formula & space group & system & theory & remark & result \\
\hline
MoGeSi & Cmcm & shear strain of +3.38% between the [100] and [010] directions & PET-OMat-S (machine-learned potential) & - & energy relative to the unstrained cell 7.198 meV/atom; shear stress 4.767 GPa \\
InPb & Pm-3m & on the lattice of LiPb & GGA-PBE & - & density of states within about 0.2 eV of the Fermi level 0.439 states/eV per atom; mean Fermi velocity 14.41 10⁵ m/s; elastic constant C11 110.4 GPa; elastic constant C12 127.4 GPa; elastic constant C44 42.64 GPa \\
sodium hydroxide & Pbcm & - & GGA-PBE & - & theoretical smallest direct gap 3.370 eV \\
lithium thiophosphate & I$\bar{4}$2m & - & GGA-PBE & - & volume 20.0 Å³/atom \\
Ge2SSe & - & sheet, +0.5% uniaxial strain in its plane, at right angles to a shortest lattice vector & DFT-LDA & - & ionization potential 4.47 eV \\
SrCaSn$_2$O$_6$ & Pmma & Pmma atomic arrangement with 67% mixed pairs & DFT-LDA & - & formation energy -2.63 eV/atom \\
YScInN$_3$ & P3m1 & under uniaxial strain of -1% in the [0001] direction & DFT-LDA & doubtful & hole mass (harmonic mean over directions) 0.565 m_e \\
Ga$_3$Al$_3$AsP$_5$ & P1 & at a pressure of 2 GPa & SevenNet-l3i5 (machine-learned potential) & - & volume 20.7 Å³/atom \\